{"formula": "rubidium gallium hydride (RbGaH2)", "sg": "Cmcm, orthorhombic", "xc": "DFT-r2SCAN", "magnetization M [μB per atom]": 0.00}
{"formula": "Fe Σ3(111) grain boundary co-doped with Sn and Zn", "xc": "VASP (PBEsol)", "segregation energy E_seg [eV per solute]": -1.03, "expansion normal to the grain boundary [Å]": 1.26}
{"formula": "intermetallic LaScMg2", "sg": "Fm-3m, cubic", "xc": "DFT-r2SCAN", "magnetization M [μB per atom]": 0.00}
{"formula": "ordered Cs0.2Rb0.8F", "sg": "I4/m, tetragonal", "xc": "DFT-r2SCAN", "D_calc [g/cm³]": 4.05, "signed distance to the hull of all other phases (positive above) [meV/atom]": 6, "energy of cohesion [eV/atom]": 3.67}
{"formula": "thorium ruthenium boride (ThRu2B2)", "sg": "Fddd, orthorhombic", "case": "(111) surface plane", "xc": "RPBE", "RPBE ΔE_ads(*C) [eV]": 2.01}
{"formula": "Mo2ReSi6", "sg": "I4/mmm", "xc": "DFT-r2SCAN", "formation enthalpy [eV/atom]": -0.39}
{"formula": "B2 BeCo", "case": "spin polarization neglected", "xc": "DFT-PBE", "D_calc [g/cm³]": 6.49, "energy of cohesion [eV/atom]": 4.67, "total density of states (TDOS) at E_F [per eV per atom]": 1.27, "measured": "BeCo (Pm-3m): density 6.307 g/cm³ (X-ray density)"}
{"formula": "rubidium gallium telluride (RbGaTe2)", "sg": "I4/mcm, tetragonal", "xc": "DFT-r2SCAN", "mean atomic volume [Å³ per atom]": 34.8}
{"formula": "intermetallic BaLaAu", "sg": "P63mc, hexagonal", "xc": "r²SCAN+rVV10", "formation enthalpy [eV/atom]": -0.39}
{"formula": "ThOTe", "sg": "P4/nmm", "xc": "DFT-r2SCAN", "formation enthalpy [eV/atom]": -2.90}
{"formula": "yttrium nickel oxide (Y2Ni2O7)", "sg": "Fd-3m, cubic", "case": "element: O, temperature: 1200, vacancies: 2", "xc": "PET-MAD, by classical dynamics", "remark": "an upper limit", "log10 O self-diffusivity (or upper limit) in MD simulations with a universal machine-learned force field at T = 1200 K and 2% O-site vacancy concentration [cm²/s]": -7.66, "log₁₀ O-ion conductivity (or upper bound) at 1200 K with 2% O vacancies from MD with a universal interatomic potential [S/cm]": -1.95}
{"formula": "Cs3As2Cl9", "sg": "R3m", "xc": "r²SCAN+rVV10", "D_calc [g/cm³]": 3.51, "signed distance to the hull of all other phases (positive above) [meV/atom]": 10, "energy of cohesion [eV/atom]": 3.04}
{"formula": "HInO5Se", "sg": "P-1, triclinic", "xc": "DFT-r2SCAN", "self-trapping energy of the hole polaron [eV]": 1.09, "STH level depth [eV]": 2.47}
{"formula": "magnesium titanium oxide (Mg3Ti2O5)", "sg": "P-3m1, trigonal", "xc": "DFT-HSE06", "calculated minimum direct energy gap [eV]": 1.16}
{"formula": "H–Si–NH–Si(O)–CN dimers at −1% strain", "xc": "Quantum ESPRESSO (PBE, equivalent core)", "O 1s chemical shift [eV]": -1.07, "ΔE_B(Si 2p) of the right atom [eV]": 1.82}
{"formula": "intermetallic HfPd3", "sg": "Pm-3m, cubic", "xc": "DFT-r2SCAN", "D_calc [g/cm³]": 13.14, "signed distance to the hull of all other phases (positive above) [meV/atom]": 16, "energy of cohesion [eV/atom]": 5.55, "total density of states (TDOS) at E_F [per eV per atom]": 0.13}
{"formula": "orthorhombic BCr", "case": "(010) surface plane", "xc": "DFT-r2SCAN", "surface energy γ [J m-2]": 2.97}
{"formula": "hafnium titanium zinc nitride (HfTiZnN)", "sg": "Cmcm, orthorhombic", "case": "(150) surface plane", "xc": "DFT-r2SCAN", "surface energy γ [J m-2]": 1.80}
{"formula": "4H polytype of SiC containing 10^19.6 Al dopant atoms/cm³ after growth at 1200 °C in a 10^0 bar hydrogen ambient with anion share 0.8", "xc": "VASP (PBEsol with hybrid band edges)", "remark": "hydrogen from H2 or its compound with the anion, whichever gives it the lower chemical potential", "log10 of the free hole concentration p in cm⁻³": 16.47, "acceptor ionisation energy [eV]": 0.354, "common logarithm of the solubility per cubic centimeter": 18.44, "dopant supersaturation [eV]": 0.558}
{"formula": "B2CCeNi2", "sg": "I4/mmm, tetragonal", "xc": "DFT-r2SCAN", "formation enthalpy [eV/atom]": -0.51}
{"formula": "lanthanum zirconium antimonide (LaZrSb)", "sg": "I4/mmm, tetragonal", "xc": "r²SCAN+rVV10", "mean atomic volume [Å³ per atom]": 27.9}
{"formula": "TiN on 1.2 nm HfO2 and 0.5 nm SiO2, oxygen plane with 2 C and 1 N", "xc": "VASP (PBE)", "V_GS(th) [V]": 0.285, "channel sheet density N_s [10¹²/cm²]": 8.70, "effective work function of the gate electrode (Φ_m,eff) [eV]": 4.47}
{"formula": "BaCu", "sg": "R-3m", "xc": "DFT-r2SCAN", "magnetization M [μB per atom]": 0.00}
{"formula": "OSe2W", "sg": "P4/nbm, tetragonal", "case": "(001) surface plane", "xc": "r²SCAN+rVV10", "ionization potential [eV]": 6.10}